bare W(110) surface, reaction Hf(NEtMe)4 → C12H31HfN4* + H* (by C-H scission; Hf(NEtMe)4 = tetrakis(ethylmethylamido)hafnium) at a full inhibitor layer of 3-hexyne (bound by hexyne → C6H9* + ½ H2; 3.4 per nm²), less one molecule per cell,, supercell area of 1.48 nm² | r²SCAN+rVV10 | Bader charge of the reacting W atom at the transition state: 0.20 e | Bader charge of the reacting C atom at the transition state: -0.30 e | Bader charge of the reacting H atom at the transition state: -0.23 e